{"formula": "InB3NP3", "sg": "Pm", "case": "at p = 9 GPa", "xc": "DFT (r2SCAN)", "mean density of states in a window of roughly ±0.2 eV centred on EF [states/eV per atom]": 0.180}
{"formula": "VRh", "sg": "Cmmm", "case": "uniaxial ε_[010] = -2.25%, ε⊥ = 0", "xc": "revTPSS", "mean density of states in a window of roughly ±0.2 eV centred on EF [states/eV per atom]": 0.725, "mean Fermi speed [10⁵ m/s]": 2.831}
{"formula": "NiAuPd3Ga", "sg": "P-6m2", "xc": "DFT (LDA)", "mean density of states in a window of roughly ±0.2 eV centred on EF [states/eV per atom]": 0.608}
{"formula": "ScLiIn2", "sg": "P4/mmm", "xc": "DFT-PBEsol", "mean density of states in a window of roughly ±0.2 eV centred on EF [states/eV per atom]": 0.401, "mean Fermi speed [10⁵ m/s]": 6.186}
{"formula": "In3Ba2SrAsSb2", "sg": "Amm2", "case": "lattice fixed to that of Na3Ba2SrAsSb2", "xc": "DFT (LDA)", "mean density of states in a window of roughly ±0.2 eV centred on EF [states/eV per atom]": 0.444}
{"formula": "WSnTe4", "sg": "Cm", "xc": "rVV10", "mean density of states in a window of roughly ±0.2 eV centred on EF [states/eV per atom]": 0.590}
{"formula": "HfNi7", "sg": "P-6m2", "xc": "vdW-DF2", "mean density of states in a window of roughly ±0.2 eV centred on EF [states/eV per atom]": 1.577, "electron spin polarization in an energy window around EF [%]": -38.51, "maximum site-projected spin moment [Bohr magnetons]": 0.263}
{"formula": "MnCo2InN", "sg": "P4/mmm", "xc": "DFT (r2SCAN)", "mean density of states in a window of roughly ±0.2 eV centred on EF [states/eV per atom]": 0.455, "electron spin polarization in an energy window around EF [%]": -54.54, "maximum site-projected spin moment [Bohr magnetons]": 3.331}
{"formula": "Au8Ag", "sg": "I4/mmm", "xc": "MGGAC", "mean density of states in a window of roughly ±0.2 eV centred on EF [states/eV per atom]": 0.249}
{"formula": "AuSnSb", "sg": "P3m1", "xc": "hybrid DFT (HSE06)", "mean density of states in a window of roughly ±0.2 eV centred on EF [states/eV per atom]": 0.349, "mean Fermi speed [10⁵ m/s]": 13.43}
{"formula": "Sr2Pt3ZnGe4", "sg": "P-4m2", "xc": "optB88-vdW", "mean density of states in a window of roughly ±0.2 eV centred on EF [states/eV per atom]": 0.466}
{"formula": "PtTaF6", "sg": "C2/m", "xc": "r2SCAN+rVV10", "mean density of states in a window of roughly ±0.2 eV centred on EF [states/eV per atom]": 0.488}
{"formula": "TcPt3O6", "sg": "Cmmm", "case": "(010) in-plane biaxial strain of +3%", "xc": "r2SCAN+SOC", "mean density of states in a window of roughly ±0.2 eV centred on EF [states/eV per atom]": 0.286, "energy difference ΔE with respect to the unstrained lattice [meV per atom]": 25.05, "average in-plane stress (σxx + σyy)/2 (tensile > 0) [GPa]": 11.68}
{"formula": "VMnIrRh", "sg": "Pmmm", "case": "+4.5% biaxial strain parallel to (001), zero out-of-plane strain", "xc": "DFT-PBEsol", "remark": "doubtful", "mean density of states in a window of roughly ±0.2 eV centred on EF [states/eV per atom]": 0.998, "mean Fermi speed [10⁵ m/s]": 3.601, "electron spin polarization in an energy window around EF [%]": -33.15, "maximum site-projected spin moment [Bohr magnetons]": 2.562, "magnetocrystalline anisotropy energy (MAE, easy axis positive) [meV per atom]": -0.357, "magnetocrystalline anisotropy energy per unit volume (positive values favor an easy axis) [MJ/m³]": -4.057}
{"formula": "Zr3AlN", "sg": "Cmcm", "case": "uniaxial ε_[001] = +3%, ε⊥ = 0", "xc": "hybrid DFT (HSE06)", "mean density of states in a window of roughly ±0.2 eV centred on EF [states/eV per atom]": 0.376, "energy difference ΔE with respect to the unstrained lattice [meV per atom]": 12.30, "σ (uniaxial, tension positive) [GPa]": 7.226}
{"formula": "AgPt4Zn3", "sg": "I4/mmm", "case": "lattice fixed to that of MgPt4Zn3", "xc": "DFT-PBEsol", "mean density of states in a window of roughly ±0.2 eV centred on EF [states/eV per atom]": 0.261}
{"formula": "Zr8Rh", "sg": "I4/mmm", "xc": "hybrid DFT (HSE06)", "remark": "doubtful", "mean density of states in a window of roughly ±0.2 eV centred on EF [states/eV per atom]": 1.081}
{"formula": "HgInPb", "sg": "C2/m", "xc": "DFT (r2SCAN)", "mean density of states in a window of roughly ±0.2 eV centred on EF [states/eV per atom]": 0.439}
{"formula": "ReRuIr4", "sg": "P2/m", "xc": "DFT (r2SCAN)", "mean density of states in a window of roughly ±0.2 eV centred on EF [states/eV per atom]": 0.750}
{"formula": "YTaGa", "sg": "P4/nmm", "xc": "DFT (LDA)", "mean density of states in a window of roughly ±0.2 eV centred on EF [states/eV per atom]": 0.717}
{"formula": "Ca2RuPdZn", "sg": "Imm2", "xc": "SOGGA11", "mean density of states in a window of roughly ±0.2 eV centred on EF [states/eV per atom]": 0.744}
{"formula": "Mo4NiGaC2", "sg": "P-6m2", "xc": "DFT (r2SCAN)", "mean density of states in a window of roughly ±0.2 eV centred on EF [states/eV per atom]": 0.776}
{"formula": "orthorhombic Ti3Sn", "case": "(001) in-plane biaxial strain of -1.5%", "xc": "AM05", "mean density of states in a window of roughly ±0.2 eV centred on EF [states/eV per atom]": 0.935, "energy difference ΔE with respect to the unstrained lattice [meV per atom]": 6.731, "average in-plane stress (σxx + σyy)/2 (tensile > 0) [GPa]": -3.947}
{"formula": "LaFe2Ge", "sg": "P63/mmc", "xc": "DFT (LDA)", "mean density of states in a window of roughly ±0.2 eV centred on EF [states/eV per atom]": 0.689, "electron spin polarization in an energy window around EF [%]": 1.12, "maximum site-projected spin moment [Bohr magnetons]": 1.223, "magnetocrystalline anisotropy energy (MAE, easy axis positive) [meV per atom]": 0.043, "magnetocrystalline anisotropy energy per unit volume (positive values favor an easy axis) [MJ/m³]": 0.385, "orbital magnetic moment of the most magnetic element [Bohr magnetons]": 0.020}